Computed values

Q: What does SG4 give for HfAuAg4 (F-43m) (on the lattice of HfAuCu4)?
A: The density of states within about 0.2 eV of the Fermi level is 0.558 states/eV per atom.

Q: What does DFT-r2SCAN give for tetragonal Al3Mo2 (I4/mmm, No. 139)?
A: The density of states within about 0.2 eV of the Fermi level is 0.470 states/eV per atom.

Task: estimate the WC result for cubic Sr (strontium) (Im-3m, No. 229) (+0.75% biaxial strain in the (111) plane).
Answer: density of states within about 0.2 eV of the Fermi level 1.452 states/eV per atom and mean Fermi velocity 2.560 10⁵ m/s

Task: estimate the PBEsol+SOC result for cubic InTi7N2 (Fm-3m, No. 225).
Answer: density of states within about 0.2 eV of the Fermi level 1.072 states/eV per atom

Q: What does r²SCAN+SOC give for infinite-layer NiYO2 (P4/mmm, No. 123)?
A: The density of states within about 0.2 eV of the Fermi level is 0.137 states/eV per atom and the largest orbital moment on one atom, in size is 0.058 μB.

Task: estimate the DFT-r2SCAN result for AlB2-type magnesium diboride.
Answer: density of states within about 0.2 eV of the Fermi level 0.217 states/eV per atom and mean Fermi velocity 8.820 10⁵ m/s

Q: What does HSEsol+SOC give for monoclinic ReV2S6 (Cm, No. 8) (-1.5% uniaxial strain along [010])?
A: The density of states within about 0.2 eV of the Fermi level is 0.304 states/eV per atom.

Task: estimate the DFT (LDA) result for Cd2SeTe (Amm2).
Answer: density of states within about 0.2 eV of the Fermi level 0.255 states/eV per atom and mean Fermi velocity 4.896 10⁵ m/s

Task: estimate the rev-vdW-DF2 result for monoclinic ordered Zr0.5Ti0.5Se1.5Te0.5 (Cm, No. 8) (at 4.5 GPa).
Answer: density of states within about 0.2 eV of the Fermi level 0.284 states/eV per atom

Q: What does DFT-HSE06 give for NbAl3CN3 (P3m1)?
A: The density of states within about 0.2 eV of the Fermi level is 0.178 states/eV per atom.

Q: What does DFT-HSE06 give for tetragonal AgNiTi4 (P4/mmm, No. 123) (-1% biaxial strain in the (110) plane)?
A: The density of states within about 0.2 eV of the Fermi level is 0.487 states/eV per atom, the energy relative to the unstrained cell is 1.836 meV/atom and the mean in-plane stress, positive in tension is -1.870 GPa.

Task: estimate the HSEsol result for cubic Zn3PdBa (Pm-3m, No. 221).
Answer: density of states within about 0.2 eV of the Fermi level 0.334 states/eV per atom

Q: What does HSE03 give for rhombohedral Ga4NiRu2Y (R-3m, No. 166) (on the lattice of YCo2NiGa4)?
A: The density of states within about 0.2 eV of the Fermi level is 0.361 states/eV per atom.

Q: What does r²SCAN+SOC give for trigonal Ta2N (ditantalum nitride) (P-31m, No. 162) (-2.4% uniaxial strain along [1-100])?
A: The density of states within about 0.2 eV of the Fermi level is 0.339 states/eV per atom and the uniaxial stress, positive in tension is -8.841 GPa.

Q: What does DFT-HSE06 give for In5NAs4 (I4/mmm)?
A: The density of states within about 0.2 eV of the Fermi level is 0.331 states/eV per atom.

Q: What does vdW-DF give for tetragonal CoIrTi4 (P4/mmm, No. 123) (+3.6% shear strain between [100] and [001])?
A: The density of states within about 0.2 eV of the Fermi level is 0.612 states/eV per atom and the spin polarisation near the Fermi level is 3.47 %.